ordered Hf$_{0.25}$Zr$_{0.75}$O$_2$ (I$\bar{4}$2m) | DFT (PBEsol) (remark: doubtful) | direction-averaged hole mass m$_h$ (harmonic mean): 1.504 m_e
ordered PbHgS$_{1.5}$Se$_{0.5}$ (P3m1), pressure: 3 GPa | DFT (PBEsol) (remark: doubtful: the gap is so narrow that the bands may be inverted) | direction-averaged hole mass m$_h$ (harmonic mean): 0.218 m_e
HfPtS4 (C2/m) | PBE+D3(BJ) | direction-averaged hole mass m$_h$ (harmonic mean): 0.942 m_e
HfCl4 (P2/c), -3% uniaxial strain along [001], other dimensions held | PBE+D3(BJ) (remark: doubtful) | direction-averaged hole mass m$_h$ (harmonic mean): 1.570 m_e
InAlP2 (R3m), +2.4% uniaxial strain along [11-20] | DFT-LDA | direction-averaged hole mass m$_h$ (harmonic mean): 0.245 m_e | ΔE vs. the undeformed cell: 4.097 meV/atom | σ$_{uniaxial}$ (tensile > 0): 2.435 GPa
CdZn2Se3 (P3m1), +1% uniaxial strain along [11-20] | DFT (PBE) | direction-averaged hole mass m$_h$ (harmonic mean): 0.248 m_e | ΔE vs. the undeformed cell: 0.446 meV/atom | σ$_{uniaxial}$ (tensile > 0): 0.554 GPa
21R-SiC (R3m), +2.25% shear strain between [11-20] and [1-100] | GFN1-xTB (tight binding) | direction-averaged hole mass m$_h$ (harmonic mean): 1.086 m_e; vs measured: unstrained SiC (6H, P63mc): hole mass 1 m_e
In4GaAl2P7 (R3m) | DFT (PBEsol) | direction-averaged hole mass m$_h$ (harmonic mean): 0.222 m_e